Calculated properties

| formula | symmetry | functional | result |
|---|---|---|---|
| C4H4N6O4 | P2_1/c | r2SCAN+rVV10 shifted to the HSE06 gap | calculated offset of the absorption onset above the band gap 0.06 eV; direct absorption edge (α = 10 μm⁻¹) 2.70 eV; direct contribution to the absorption coefficient at 589 nm 0.00 per μm; limiting efficiency of a 0.5-micrometre-thick solar cell based on the direct absorption spectrum 9.7 % |
| MnMo4SiB2 | I4/mcm | r2SCAN | Mo 4d PDOS at E_F (states/eV/Mo atom) 0.79; Mn 3d PDOS at E_F (states/eV/Mn atom) 0.61; Si 3p PDOS at E_F (states/eV/Si atom) 0.091; B 2p PDOS at E_F (states/eV/B atom) 0.099 |
| Al2MgTe4 | R-3m | r2SCAN+rVV10 | linear pressure coefficient of E_g -67.3 meV/GPa; calculated slope of E_g versus the natural logarithm of volume 1.86 eV; calculated rate of change of the minimum vertical gap with the natural logarithm of volume -2.74 eV; hydrostatic bulk modulus 27.6 GPa |
| Ti2RhAl | F-43m | r2SCAN | free-carrier plasma frequency 2.74 eV; rms band velocity at the Fermi level 2.37 ×10⁵ m/s; ρλ 16.8 ×10⁻¹⁶ Ω m²; transport spin polarization 70 % |
| Na2RbCs3As2 | P3m1 | r2SCAN+rVV10 | average electron effective mass 0.19 m_0 |
| CuNi2Fe | P4/mmm | r2SCAN | real part of the dielectric constant at a wavelength of 633 nm -6.4; ε_2 at 633 nm 24 |
| InSc5Si2 | I4/mcm | r2SCAN | Sc 3d PDOS at E_F (states/eV/Sc atom) 0.91; In 5s PDOS at E_F (states/eV/In atom) 0.008; In 5p PDOS at E_F (states/eV/In atom) 0.099; Si 3p PDOS at E_F (states/eV/Si atom) 0.10 |
| SnCa3F2 | Cmcm | HSE06 | calculated smallest direct band-gap energy E_g,dir 1.46 eV; calculated band-gap energy (incl. SOC) 1.38 eV; calculated minimum vertical band gap in the presence of SOC 1.38 eV |
| InMg3Sr2 | R-3m | r2SCAN | 11 component of the elastic stiffness tensor in Voigt notation 60.3 GPa; 12 component of the elastic stiffness tensor in Voigt notation 17.3 GPa; 13 component of the elastic stiffness tensor in Voigt notation 14.9 GPa; 33 component of the elastic stiffness tensor in Voigt notation 61.8 GPa; 44 component of the elastic stiffness tensor in Voigt notation 20.4 GPa; 14 component of the elastic stiffness tensor in Voigt notation 4.3 GPa |
| La8GeSe7 | Fm-3m | r2SCAN+rVV10 | free-carrier plasma frequency 4.04 eV; rms band velocity at the Fermi level 6.04 ×10⁵ m/s; ρλ 19.1 ×10⁻¹⁶ Ω m² |
| Mn3Ni2O8 | Pmn2_1 | r2SCAN+U shifted to the HSE06 gap | long-wavelength refractive index 2.46; electronic part of the relative permittivity (ε_el) 6.03; n at 589 nm 2.61; long-wavelength birefringence 0.161; optical birefringence at 589 nm 0.191; V-number 11 |
| ScCuAgCl6 | C2/c | r2SCAN+U | Ag 4d PDOS per atom integrated over occupied states 9.9; DOS-weighted average of E − E_VBM over occupied Ag 4d states -1.72 eV; Cu 3d PDOS per atom integrated over occupied states 9.4; DOS-weighted average of E − E_VBM over occupied Cu 3d states -3.83 eV; Sc 3d PDOS per atom integrated over occupied states 1.5; Cl 3p PDOS per atom integrated over occupied states 5.5 |
| Al3Au2Y | C2/m | r2SCAN | 11 component of the elastic stiffness tensor in Voigt notation 187 GPa; 12 component of the elastic stiffness tensor in Voigt notation 80.3 GPa; 13 component of the elastic stiffness tensor in Voigt notation 76.2 GPa; 22 component of the elastic stiffness tensor in Voigt notation 182 GPa; 23 component of the elastic stiffness tensor in Voigt notation 83.5 GPa; 33 component of the elastic stiffness tensor in Voigt notation 162 GPa |
| NpAgSbS4 | Imma | r2SCAN+rVV10 | effective mass of holes in the c direction 0.36 m_0; hole effective mass along the b axis 0.49 m_0; a-axis hole effective mass 0.66 m_0 |
| NpCs3F6 | C2/m | r2SCAN | average electron effective mass 0.50 m_0 |
| ThLiKBr6 | P-31c | r2SCAN+rVV10 shifted to the HSE06 gap | direct absorption edge (α = 1 μm⁻¹) 5.66 eV; calculated offset of the absorption onset above the band gap 0.04 eV; direct absorption edge (α = 10 μm⁻¹) 5.80 eV; direct contribution to the absorption coefficient at 589 nm 0.00 per μm; limiting efficiency of a 0.5-micrometre-thick solar cell based on the direct absorption spectrum 0.0 % |
| Sc2Pt4AlGe | Amm2 | r2SCAN | lightness (L*) 76; redness (a*) -2; CIELAB yellow-blue coordinate b* 3; CIELAB chroma C* 3 |
| Sr2Pt3InGa4 | P-4m2 | r2SCAN | density of electronic states at ε_F 0.48 per eV per atom |
| K4V2O5S2 | C2/m | r2SCAN | average net Bader charge per K atom 0.86 e; average net Bader charge per V atom 2.08 e; average net Bader charge per O atom -1.09 e; average net Bader charge per S atom -1.08 e |
| SrK3Cs3I8 | R-3m | r2SCAN+rVV10 | average net Bader charge per Cs atom 0.82 e; average net Bader charge per K atom 0.83 e; average net Bader charge per Sr atom 1.55 e; average net Bader charge per I atom -0.81 e |
| ZnBa2TeS5 | Cmc2_1 | r2SCAN+rVV10 | average QTAIM atomic volume of Ba 25.8 Å3; average QTAIM atomic volume of Zn 13.8 Å3; average QTAIM atomic volume of Te 20.1 Å3; average QTAIM atomic volume of S 28.9 Å3 |
| PbAuLa | P6_3/mmc | r2SCAN | ε_2^inter(0.5 eV) 13; ε_2^inter(0.75 eV) 53; ε_2^inter(1 eV) 45; ε_2^inter(1.25 eV) 36; ε_2^inter(1.5 eV) 26; ε_2^inter(2 eV) 18 |
| CuCdPdO4 | Imma | r2SCAN | distance to the convex hull 35 meV per atom; atomization energy per atom 3.73 eV per atom; ρ 6.82 g cm⁻³ |
| FeCa2SbO6 | P2_1/c | r2SCAN+U | O 2p PDOS per atom integrated over occupied states 5.2; DOS-weighted average of E − E_VBM over occupied O 2p states -2.23 eV |